{"formula": "monoclinic hafnium oxide", "sg": "P2_1/c, monoclinic", "case": "zirconium-nitrogen pair (Zr_Hf–N_i), charge +1, atom: Zr with 7 O at 2.12 to 2.23 Å and 1 N at 2.16 Å, part of the defect", "xc": "DFT (r2SCAN)", "Bader charge of Zr (ground state) [e]": 2.58}
{"formula": "hydroxylated m-ZrO2(-111) slab with 4.5 bridge-bonded OH per nm² of surface", "case": "surface Zr atom (bonded to 6 O, and to O of the adsorbate; 1.6 Å below the adsorbate-free surface's top heavy atom) beside intact adsorbed W(CO)6, coverage 0.75 per nm²", "xc": "r2SCAN on r2SCAN+rVV10 geometries", "Bader charge of Zr (ground state) [e]": 2.63, "Bader charge of Zr (with the core hole, counting its charge) [e]": 2.70}